Calculated properties

r2SCAN+U predicts that K2CoCr4O14·2H2O in P-1 (remark: the magnetic order is undecided) has a largest site-resolved magnetic moment of 2.60 μB, a volume magnetization μ_0M of 0.10 T and an energetic preference for ferromagnetism over the lowest-lying alternative ordering of 0.0 meV per magnetic atom. r2SCAN predicts that Gd4Cr4SiO20 in I41/a (remark: the magnetic order is undecided) has a largest site-resolved magnetic moment of 6.89 μB, a volume magnetization μ_0M of 0.00 T and an energetic preference for ferromagnetism over the lowest-lying alternative ordering of -1 meV per magnetic atom. r2SCAN gives Mg2Cr8Ir4Pd9Ag in P4/mmm a largest site-resolved magnetic moment of 2.96 μB and an energetic preference for ferromagnetism over the lowest-lying alternative ordering of -271 meV per magnetic atom. r2SCAN gives Fe2MnGa in P21/m a largest site-resolved magnetic moment of 3.31 μB, a volume magnetization μ_0M of 1.91 T, an absolute spin polarisation at the Fermi level of 13 % and an energetic preference for ferromagnetism over the lowest-lying alternative ordering of 43 meV per magnetic atom. r2SCAN gives CsNa2 in Fd-3m a largest site-resolved magnetic moment of 0.07 μB, a volume magnetization μ_0M of 0.00 T, an absolute spin polarisation at the Fermi level of 0.00 % and an energetic preference for ferromagnetism over the lowest-lying alternative ordering of -6 meV per magnetic atom. r2SCAN predicts that Mn2FeOs2Ir in Pmma has a largest site-resolved magnetic moment of 3.24 μB, a volume magnetization μ_0M of 0.00 T, an absolute spin polarisation at the Fermi level of 0.00 % and an energetic preference for ferromagnetism over the lowest-lying alternative ordering of -135 meV per magnetic atom. r2SCAN gives TiCoNiAl in F-43m a largest site-resolved magnetic moment of 1.38 μB, a volume magnetization μ_0M of 0.46 T, an absolute spin polarisation at the Fermi level of 96 % and an energetic preference for ferromagnetism over the lowest-lying alternative ordering of 32.3 meV per magnetic atom. r2SCAN predicts that TlGdSe2 in R-3m has a largest site-resolved magnetic moment of 6.99 μB, a volume magnetization μ_0M of 0.00 T and an energetic preference for ferromagnetism over the lowest-lying alternative ordering of -3 meV per magnetic atom. r2SCAN gives Ti12Co14Al33 in R3m a largest site-resolved magnetic moment of 1.89 μB, a volume magnetization μ_0M of 0.00 T, an absolute spin polarisation at the Fermi level of 0.00 % and an energetic preference for ferromagnetism over the lowest-lying alternative ordering of -9 meV per magnetic atom. r2SCAN+U+rVV10 gives Mn3O2(TeO3)2 in C2/m (remark: the magnetic order is undecided) a largest site-resolved magnetic moment of 4.08 μB, a volume magnetization μ_0M of 0.19 T and an energetic preference for ferromagnetism over the lowest-lying alternative ordering of -13 meV per magnetic atom. r2SCAN predicts that MgCr3N4 in Pm-3m has a largest site-resolved magnetic moment of 2.22 μB, a volume magnetization μ_0M of 0.00 T, an absolute spin polarisation at the Fermi level of 0.00 % and an energetic preference for ferromagnetism over the lowest-lying alternative ordering of -149 meV per magnetic atom. OFR2 gives Fe2CoRu in Fm-3m a largest site-resolved magnetic moment of 2.99 μB, a volume magnetization μ_0M of 2.10 T, an absolute spin polarisation at the Fermi level of 15 % and an energetic preference for ferromagnetism over the lowest-lying alternative ordering of 74 meV per magnetic atom.